formula & space group & functional & electronic dielectric permittivity εel (r2SCAN meta-GGA) \\
\hline
Li₄HgAs₂Se₈ & P-4, tetragonal & r²SCAN & 6.30 \\
Na2Pb2O3 & I213 & r²SCAN & 5.78 \\
KCu3S2 & C2/m & r²SCAN & 7.18 \\
AgAl₃S₅ & P1, triclinic & r²SCAN & 4.90 \\
ordered PbHf₀.₅Ti₀.₅O₃ & P4mm, tetragonal & r²SCAN & 5.78 \\
SrPbHgWO₆ & R3, rhombohedral & r²SCAN & 5.26 \\
Ra3As2S8 & C2/c & r²SCAN & 4.70 \\
KPb₃(B₃O₆)(SO₄)₂ & P3, trigonal & r²SCAN & 3.04 \\
ordered CdGa₀.₇₅Al₁.₂₅S₄ & I-4, tetragonal & r²SCAN & 4.88 \\
Be(BF₄)F & P2₁2₁2₁, orthorhombic & r²SCAN & 1.64 \\
tetragonal scheelite BiVO₄ & - & r²SCAN & 6.46 \\
cubic double perovskite Ba₂ZnWO₆ & - & r²SCAN & 4.54 \\